First-principles data

| Formula | System | Method | Remark | Result |
|---|---|---|---|---|
| α-cristobalite SiO2(101) with 4.9 single silanols per nm² | C atom (in C4H12NO3Si; bonded to 3 H and Si; one of 2 alike) of the adsorbed product of the step O-SiMe2(NMe2)* + O3 → O-SiMe2(NMeCH2-OOOH)* (earlier: SiMe2(NMe2)2 binds at O-H and loses NMe2 as HNMe2), coverage 0.61 per nm² | HSE06 ΔSCF on r²SCAN+rVV10 geometries | its lab check passed, but had no case like this; the product may have lower forms | E$_{B}$(C 1s) (adsorbate-free surface E$_{vac}$ = 0, calibrated to one experimental line) 289.83 eV |
| Si(100)-(2×1) with the dangling bond of every dimer atom saturated by one H | C atom (in C2H6Al; bonded to 3 H and Al; one of 2 alike) of the adsorbed product of the step Si-H* + AlMe3 → Si-AlMe2* + CH4, coverage = 0.85/nm2 | PBEsol ΔSCF on r²SCAN+rVV10 geometries | its lab check passed, but had no case like this; the product may have lower forms | E$_{B}$(C 1s) (adsorbate-free surface E$_{vac}$ = 0, calibrated to one experimental line) 288.58 eV |
| hydroxylated monoclinic HfO2(-111), with 2.3 terminal OH and 2.3 bridging OH per nm² | C atom (bonded to 2 H and 2 C) of intact adsorbed (2,4-dimethylpentadienyl)(ethylcyclopentadienyl)ruthenium, coverage 0.76 per nm² | PBEsol ΔSCF on r²SCAN+rVV10 geometries | its lab check passed, but had no case like this | E$_{B}$(C 1s) (adsorbate-free surface E$_{vac}$ = 0, calibrated to one experimental line) 290.12 eV |
| uncovered (0001) face of ruthenium | C atom (in C2H5; bonded to 3 H and C) of reacted EtI (split into C2H5 (on Ru) and I (on Ru)), coverage = 0.99/nm2 | PBEsol ΔSCF on r²SCAN+rVV10 geometries | its lab check passed, but had no case like this; other products may be lower | C 1s BE (vs. E$_{F}$, one-point calibration to experiment) 284.34 eV |
| bare NiSi(010), in the setting Pnma, whose b is the shortest axis | C atom (bonded to H and 2 C, and to Ni of the surface; one of 2 alike) of intact adsorbed CoCp(CO)2, coverage 0.89 per nm² | PBEsol ΔSCF on r²SCAN+rVV10 geometries | its lab check passed, but had no case like this; the thin slab distorts; the surface is metastable, as it has a lower form; partly dissociated, with a bond stretched by over 18%; a bond of the surface opens | C 1s BE (vs. E$_{F}$, one-point calibration to experiment) 284.09 eV |
| uncovered (110) face of molybdenum | C atom (in C4F4; bonded to F and 2 C, and to Mo of the surface) of reacted hexafluorobutadiene (split into C4F4 (on Mo) and 2 × F (on Mo)), coverage = 0.89/nm2 | r²SCAN ΔSCF on r²SCAN+rVV10 geometries | its lab check passed, but had no case like this; other products may be lower | C 1s BE (vs. E$_{F}$, one-point calibration to experiment) 286.23 eV |
| Al$_{2}$O$_{3}$(0001) (α phase, clean surface) | C atom (bonded to 3 H and N; C-N 1.47 Å; one of 5 alike) of intact adsorbed ZrCp(NMe2)3, coverage = 0.73/nm2 | HSE06 ΔSCF on r²SCAN+rVV10 geometries | its lab check passed, but had no case like this; partly dissociated, with a bond stretched by over 18%; at best metastable, as a reacted form is lower | E$_{B}$(C 1s) (adsorbate-free surface E$_{vac}$ = 0, calibrated to one experimental line) 290.46 eV |
| uncovered (111) face of iridium | C atom (in C2H6N; bonded to 3 H and N; one of 2 alike) of the adsorbed product of the step SiMe3* → SiMe2* + Me* (earlier: SiMe3(NMe2) dissociates at its bond to NMe2), coverage = 0.98/nm2 | PBEsol ΔSCF on r²SCAN+rVV10 geometries | its lab check passed, but had no case like this; the product may have lower forms | C 1s BE (vs. E$_{F}$, one-point calibration to experiment) 284.90 eV |
| bare RuAl (110) substrate | C atom (bonded to 2 H, C and Zn, and to Ru of the surface; one of 2 alike) of intact adsorbed ZnEt2, coverage = 1.00/nm2 | r²SCAN ΔSCF on r²SCAN+rVV10 geometries | its lab check passed, but had no case like this; at best metastable, as a reacted form is lower | C 1s BE (vs. E$_{F}$, one-point calibration to experiment) 283.62 eV |
| amorphous InGaZnO4 with 6.9 OH per nm² | C atom (bonded to 3 H and C; one of 4 alike) of intact adsorbed Si(OEt)4, coverage 0.86 per nm² | HSE06 ΔSCF on r²SCAN+rVV10 geometries | its lab check passed, but had no case like this; one small patch, and a learned potential made the glass; the surface is metastable, as it has a lower form; partly dissociated, with a bond stretched by over 18%; a bond of the surface opens | E$_{B}$(C 1s) (adsorbate-free surface E$_{vac}$ = 0, calibrated to one experimental line) 289.49 eV |
| uncovered (110) face of tungsten | C atom (bonded to 3 H and C; one of 2 alike) of intact adsorbed tricarbonyl(2,3-dimethylbutadiene)ruthenium, coverage = 0.88/nm2 | r²SCAN ΔSCF on r²SCAN+rVV10 geometries | its lab check passed, but had no case like this; at best metastable, as a reacted form is lower; a charge-transfer final state, so the main line may lie higher | C 1s BE (vs. E$_{F}$, one-point calibration to experiment) 285.05 eV |
| bare GaN (10$\bar{1}$0) substrate | C atom (in C2H5O; bonded to 3 H and C) of reacted EtOH (split into C2H5O (on Ga) and H (on N)), coverage = 1.01/nm2 | PBEsol ΔSCF on r²SCAN+rVV10 geometries | its lab check passed, but had no case like this; other products may be lower | E$_{B}$(C 1s) (adsorbate-free surface E$_{vac}$ = 0, calibrated to one experimental line) 289.42 eV |
| amorphous Si$_{3}$N$_{4}$ with areal densities of 4.3 × 10¹⁴ NH$_{2}$/cm² and 4.3 × 10¹⁴ NH/cm² | C atom (in C5HF6O2, which has no bond to the surface; bonded to O and 2 C; one of 2 alike) of reacted hexafluoroacetylacetone (enol) (split into C5HF6O2 (with no bond to the surface) and H (on N)), coverage = 0.86/nm2 | r²SCAN ΔSCF on r²SCAN+rVV10 geometries | its lab check passed, but had no case like this; one small patch, and a learned potential made the glass; the surface is metastable, as it has a lower form; other products may be lower; less sure, as electrons probably drifted into a level that the hole pulls down | E$_{B}$(C 1s) (adsorbate-free surface E$_{vac}$ = 0, calibrated to one experimental line) 291.19 eV |
| gaseous N,N'-diisopropylformamidine (HiPr-fmd) | C atom (bonded to 3 H and C; the lower in binding energy of 2 such; one of 2 alike), one molecule in free space | PBEsol ΔSCF on r²SCAN+rVV10 geometries | - | vacuum-referenced C 1s core-level binding energy calibrated against one experimental peak 290.01 eV; ΔE$_{B}$(C 1s) relative to C bound to 4 H in CH$_{4}$(g) -0.83 eV |
| AlN(10-10), with one NH2 on each top Al and one H on each top N | C atom (in C6H18HfN3; bonded to 3 H and N; one of 6 alike) of the adsorbed product of the step N-H* + Hf(NMe2)4 → N-Hf(NMe2)3* + HNMe2, coverage 1.08 per nm² | PBEsol ΔSCF on r²SCAN+rVV10 geometries | its lab check passed, but had no case like this; the product may have lower forms | E$_{B}$(C 1s) (adsorbate-free surface E$_{vac}$ = 0, calibrated to one experimental line) 289.38 eV |